{"compound": "DyPd2Ge", "space_group": "Pnma", "method": "r2SCAN meta-GGA", "Drude plasma energy ħΩ_p [eV]": 2.34, "square root of the mean-square Fermi velocity [×10⁵ m/s]": 3.49, "interconnect figure of merit ρλ [×10⁻¹⁶ Ω m²]": 34.1, "minimum unscreened plasma frequency [eV]": 1.92, "maximum plasma energy ħω_p [eV]": 2.75, "best-axis ρλ [×10⁻¹⁶ Ω m²]": 25.2}
{"compound": "Cr2Pd8Si", "space_group": "Immm, No. 71", "method": "r2SCAN meta-GGA", "Cr 3d electron count per atom (filled states)": 4.8, "centroid of the occupied Cr 3d PDOS (EF = 0) [eV]": -1.67, "Pd 4d electron count per atom (filled states)": 9.3, "centroid of the occupied Pd 4d PDOS (EF = 0) [eV]": -2.91, "Si 3p electron count per atom (filled states)": 2.6, "centroid of the occupied Si 3p PDOS (EF = 0) [eV]": -4.54}
{"compound": "NaGa3O2F6", "space_group": "P-3m1, No. 164", "method": "HSE06 hybrid DFT", "calculated smallest direct band-gap energy Eg,dir [eV]": 6.27, "calculated Eg (with SOC) [eV]": 6.27}
{"compound": "Sr4AlSn8", "space_group": "Pmm2, No. 25", "method": "r2SCAN meta-GGA", "calculated Eg (with SOC) [eV]": 0.00}
{"compound": "BaCaGeO4", "space_group": "P21/m", "method": "r2SCAN meta-GGA", "second-order elastic constant C11 [GPa]": 128, "second-order elastic constant C12 [GPa]": 26.4, "second-order elastic constant C13 [GPa]": 55.6, "second-order elastic constant C22 [GPa]": 90.0, "second-order elastic constant C23 [GPa]": 33.9, "second-order elastic constant C33 [GPa]": 161}
{"compound": "SrCa2Mg2In2", "space_group": "R-3m, No. 166", "method": "r2SCAN meta-GGA", "mean atomic volume [Å³/atom]": 31.3}
{"compound": "Sr2AgSi", "space_group": "R3m", "method": "r2SCAN+rVV10", "wavelength at the reflectance minimum [nm]": 660, "reflectance at the local minimum of the reflection spectrum [%]": 36}
{"compound": "PuSbO4(OH)2", "space_group": "P-1, No. 2", "method": "r2SCAN meta-GGA", "average electron effective mass [m_e]": 5.10}
{"compound": "CoAs2O6", "space_group": "P-31m, No. 162", "method": "r2SCAN+U", "mean atoms-in-molecules (AIM) basin volume for Co [Å^3]": 9.5, "mean atoms-in-molecules (AIM) basin volume for As [Å^3]": 5.8, "mean atoms-in-molecules (AIM) basin volume for O [Å^3]": 11.4}
{"compound": "NaTiI4", "space_group": "P2/m, No. 10", "method": "r2SCAN+U+rVV10 shifted to the HSE06 gap", "calculated absorption edge offset above Eg [eV]": 0.17, "direct-transition absorption onset at α = 10 × 10⁴ cm⁻¹ [eV]": 2.70, "absorption coefficient at 589 nm from direct transitions [per μm]": 0.00, "ideal solar cell efficiency η (thickness L = 0.5 μm, direct absorption) [%]": 10.0}
{"compound": "V2RhPt", "space_group": "P4/mmm, No. 123", "method": "r2SCAN meta-GGA", "mean atomic volume [Å³/atom]": 13.8}
{"compound": "NaIn3Cr2Cl9", "space_group": "C2/m, No. 12", "method": "r2SCAN+U+rVV10", "average electron effective mass [m_e]": 0.91}
{"compound": "KAcSnSe3", "space_group": "P2_1/m, No. 11", "method": "r2SCAN+rVV10", "average Bader charge of K [e]": 0.83, "average Bader charge of Ac [e]": 1.99, "average Bader charge of Sn [e]": 0.71, "average Bader charge of Se [e]": -1.17}
{"compound": "Tl5AsS4", "space_group": "C2/m, No. 12", "method": "HSE06 hybrid DFT", "calculated smallest direct band-gap energy Eg,dir [eV]": 0.61, "calculated Eg (with SOC) [eV]": 0.52, "calculated minimum direct band gap with spin-orbit coupling [eV]": 0.52}
{"compound": "CaCu3Rh4O12", "space_group": "Im-3, No. 204", "method": "r2SCAN meta-GGA", "Vzz at the Ca nucleus [×10²¹ V/m²]": 0.00, "Vzz at the Cu nucleus [×10²¹ V/m²]": -9.11, "asymmetry parameter η of the Cu EFG tensor": 0.29, "size of the Cu NMR quadrupolar coupling CQ [MHz]": 48.4, "highest zero-field quadrupole resonance frequency of the Cu nuclei [MHz]": 24.6, "Vzz at the Rh nucleus [×10²¹ V/m²]": -2.50}
{"compound": "W2Ir5Pt", "space_group": "Amm2", "method": "r2SCAN meta-GGA", "mean atoms-in-molecules (AIM) basin volume for W [Å^3]": 12.1, "mean atoms-in-molecules (AIM) basin volume for Ir [Å^3]": 15.4, "mean atoms-in-molecules (AIM) basin volume for Pt [Å^3]": 15.5}
{"compound": "Sr2MnPt4Ga3", "space_group": "P-4m2, No. 115", "method": "r2SCAN meta-GGA", "ρ × λ (worst axis) [×10⁻¹⁶ Ω m²]": 35.9}
{"compound": "FeNbTe3", "space_group": "P2_1/m, No. 11", "method": "r2SCAN meta-GGA", "remark": "With all its spins parallel, the crystal lies 82 meV per spin above this order in r2SCAN+rVV10, which is far less than in the model. So its spins don't follow the model, and none of these values can be relied on", "Curie–Weiss temperature [K]": -1090}
{"compound": "V5Mo4Zn", "space_group": "P4/mmm, No. 123", "method": "r2SCAN meta-GGA", "Vzz at the Zn nucleus [×10²¹ V/m²]": -2.46, "asymmetry parameter η of the Zn EFG tensor": 0.00, "size of the Zn NMR quadrupolar coupling CQ [MHz]": 7.26, "highest zero-field quadrupole resonance frequency of the Zn nuclei [MHz]": 2.18}
{"compound": "C13H8Br3CuN2O", "space_group": "Pc, No. 7", "method": "r2SCAN+rVV10", "mean atomic volume [Å³/atom]": 12.0}
{"compound": "Rb2MnSe2S", "space_group": "P-1, No. 2", "method": "r2SCAN+rVV10", "me* (DOS) [m_e]": 10, "300 K effective density of conduction-band states NC [cm^-3]": 8.2e+20, "energy distance to the next-lowest conduction band with the same spin orientation [eV]": 0.00, "effective hole mass [m_e]": 8.7, "m*_DOS,h [m_e]": 8.3, "NV (300 K) [cm^-3]": 6e+20}
{"compound": "Cs2PbTeSe", "space_group": "P2_1/m, No. 11", "method": "r2SCAN+rVV10", "Vzz at the Pb nucleus [×10²¹ V/m²]": -34.0, "asymmetry parameter η of the Pb EFG tensor": 0.02, "Vzz at the Te nucleus [×10²¹ V/m²]": -25.9, "asymmetry parameter η of the Te EFG tensor": 0.51, "Vzz at the Se nucleus [×10²¹ V/m²]": 23.9, "asymmetry parameter η of the Se EFG tensor": 0.14}
{"compound": "Ta5Tc4Os", "space_group": "P4/mmm, No. 123", "method": "r2SCAN meta-GGA", "Re(ε) at 633 nm": 29, "imaginary part of the relative permittivity at 633 nm": 33}
{"compound": "Mg3HfFe8", "space_group": "R3m, No. 160", "method": "r2SCAN meta-GGA", "D(EF) with spin-orbit interaction [per eV per atom]": 0.77, "E_coh with spin-orbit coupling [eV/atom]": 3.94}